1. La2IrAgIn (P21/m): DFT (r2SCAN) calculated energy gap 0.00 eV
2. BaYCo4O7 (Y-114) (Cc, No. 9): hybrid DFT (HSE06) calculated energy gap 1.88 eV